Simulation summary

Crystal & Space group & Case & Theory & Volume per atom [Å3/atom] \\
\hline
TaNb$_{2}$VO$_{10}$ & P-4 & biaxially strained by -3.6% in the (001) plane & MACE-MPA-0 (machine-learned potential) & 13.9 \\
LiHV$_{2}$O$_{6}$ & R3 & - & PET-MAD-S 1.6 (machine-learned potential) & 9.4 \\